α-alumina (R-3c), oxygen-site nitrogen next to aluminum-site hafnium (N_O–Hf_Al), charge +1, spin 1/2, about C1 symmetry, nucleus: O with 4 Al at 1.86 to 1.98 Å, 2.66 Å from the atom with the most spin by HSE06 → smallest-magnitude principal value of the ¹⁷O hyperfine tensor 0.04 MHz, intermediate-magnitude principal value of the ¹⁷O hyperfine tensor 0.06 MHz, ¹⁷O A-tensor eigenvalue of largest magnitude -10.7 MHz, core-polarization contribution to the ¹⁷O isotropic hyperfine coupling constant 2.63 MHz
o-hafnium oxide (Pca2₁), hafnium-site magnesium next to hafnium-site lanthanum (Mg_Hf–La_Hf), charge 0, spin 1/2, about C1 symmetry, nucleus: O with 3 Hf at 2.05 to 2.24 Å, 2.48 Å from the atom with the most spin by HSE06 (remark: the electron may be partly the host's own) → smallest-magnitude principal value of the ¹⁷O hyperfine tensor -3.73 MHz, intermediate-magnitude principal value of the ¹⁷O hyperfine tensor -4.14 MHz, ¹⁷O A-tensor eigenvalue of largest magnitude -63.1 MHz, core-polarization contribution to the ¹⁷O isotropic hyperfine coupling constant 16.7 MHz
alpha-quartz silica, silicon-site technetium (Tc_Si), charge +1, spin 1, about C2 symmetry, nucleus: O with 2 Si at 1.60 to 1.62 Å, 3.98 Å from the atom with the most spin, mean of 2 alike by HSE06 → smallest-magnitude principal value of the ¹⁷O hyperfine tensor -0.01 MHz, intermediate-magnitude principal value of the ¹⁷O hyperfine tensor 0.07 MHz, ¹⁷O A-tensor eigenvalue of largest magnitude -1.23 MHz, core-polarization contribution to the ¹⁷O isotropic hyperfine coupling constant 0.23 MHz
rutile GeO2 (P42/mnm), Zn on Ge's site, charge -1, spin 1/2, about D2h symmetry, nucleus: O with 2 Ge at 1.80 Å and 1 Zn at 2.02 Å, 2.02 Å from the atom with the most spin, mean of 2 alike by HSE06 → smallest-magnitude principal value of the ¹⁷O hyperfine tensor 6.84 MHz, intermediate-magnitude principal value of the ¹⁷O hyperfine tensor 7.11 MHz, ¹⁷O A-tensor eigenvalue of largest magnitude 7.39 MHz, core-polarization contribution to the ¹⁷O isotropic hyperfine coupling constant -0.21 MHz
m-zirconia, zirconium-site yttrium next to zirconium-site niobium (Y_Zr–Nb_Zr), charge -1, spin 1/2, about C1 symmetry, nucleus: O with 3 Zr at 2.12 to 2.29 Å and 1 Nb at 2.20 Å, 2.2 Å from the atom with the most spin by HSE06 → smallest-magnitude principal value of the ¹⁷O hyperfine tensor 3.03 MHz, intermediate-magnitude principal value of the ¹⁷O hyperfine tensor 4.65 MHz, ¹⁷O A-tensor eigenvalue of largest magnitude -6.06 MHz, core-polarization contribution to the ¹⁷O isotropic hyperfine coupling constant 1.20 MHz
HfZrO₄ (HZO) (Pc), hafnium-site titanium next to hafnium-site gallium (Ti_Hf–Ga_Hf), polar orthorhombic phase, Hf and Zr in alternate (001) planes, charge 0, spin 1/2, about C1 symmetry, nucleus: O with 1 Ti at 1.85 Å and 1 Zr at 2.18 Å, with the most spin by HSE06 (remark: a lower, rearranged state exists) → smallest-magnitude principal value of the ¹⁷O hyperfine tensor 30.1 MHz, intermediate-magnitude principal value of the ¹⁷O hyperfine tensor 32.9 MHz, ¹⁷O A-tensor eigenvalue of largest magnitude -213 MHz, core-polarization contribution to the ¹⁷O isotropic hyperfine coupling constant 72.2 MHz
Si₂N₂O (disilicon dinitride oxide) (Cmc2₁), nitrogen-site carbon next to silicon-site boron (C_N–B_Si), charge -1, spin 1/2, about C1 symmetry, nucleus: O with 1 B at 1.49 Å and 1 Si at 1.59 Å, 2.56 Å from the atom with the most spin by HSE06 → smallest-magnitude principal value of the ¹⁷O hyperfine tensor -9.77 MHz, intermediate-magnitude principal value of the ¹⁷O hyperfine tensor -9.86 MHz, ¹⁷O A-tensor eigenvalue of largest magnitude -23.5 MHz, core-polarization contribution to the ¹⁷O isotropic hyperfine coupling constant 3.41 MHz
cubic Y2O3 (Ia-3), Zn on Y's site, charge +2, spin 3/2, on the Y site with 6 O at a mean 2.28 Å, about C3 symmetry, nucleus: O with 4 Y at 2.24 to 2.35 Å, 2.73 Å from the atom with the most spin, mean of 3 alike by HSE06 (remark: a lower, rearranged state exists; the ground state is unsure) → smallest-magnitude principal value of the ¹⁷O hyperfine tensor 0.85 MHz, intermediate-magnitude principal value of the ¹⁷O hyperfine tensor 0.94 MHz, ¹⁷O A-tensor eigenvalue of largest magnitude -12.7 MHz, core-polarization contribution to the ¹⁷O isotropic hyperfine coupling constant 3.84 MHz